Simulation summary

crystal & case & functional & remark & result \\
\hline
transition state in the aqueous cleavage of the B-O bond of [BF3-OH]⁻ by HF & 3 further explicit waters, etchant at 1 mol/L, direct path with no adduct; at this point: B-F forms and B-O breaks & B3LYP-D4/C-PCM & - & length of the B–O bond to the leaving group 2.259 Å; imaginary-mode frequency νi (magnitude) 236 cm-1; forming B–F bond distance 2.431 Å; ∠(incoming group···central atom–leaving group) 179 degrees \\
third transition state in the aqueous cleavage of the B-O bond of B(OH)2-OSi(OH)3 (a cluster model of borosilicate glass) by acetic acid & 3 further explicit waters, etchant at 1 mol/L, associative path; at this point: B-O breaks & B3LYP-D4/C-PCM & - & length of the B–O bond to the leaving group 1.949 Å; imaginary-mode frequency νi (magnitude) 189 cm-1 \\
first intermediate in the aqueous cleavage of the B-O bond of B(OH)2-OB(OH)2 (a cluster model of B2O3) by HF with H3O⁺ & 3 further explicit waters, etchant at 1 mol/L, its parts already together, associative path; at this point: adduct & B3LYP-D4/C-PCM & - & length of the B–O bond to the leaving group 1.428 Å; internuclear separation R(B–F) of the new bond 1.410 Å; angle of the new bond relative to the bond to the leaving group 113 degrees \\
the intermediate in the aqueous cleavage of the B-O bond of [B(OH)F2-OSiH3]⁻ (a cluster model of borosilicate glass) by OH⁻ & 3 further explicit waters, etchant at 1 mol/L, dissociative path; at this point: with the bond broken and nothing in its place & B3LYP-D4/C-PCM & continuum solvation is poor at so high a charge & length of the B–O bond to the leaving group 5.242 Å \\